DFT results

NaLi3Br4 in Pm-3m | PW91 (remark: doubtful: it includes the strain energy of another functional's geometry) | excess enthalpy over a mechanical mixture of Fm-3m NaBr and Fm-3m LiBr 25.11 meV/atom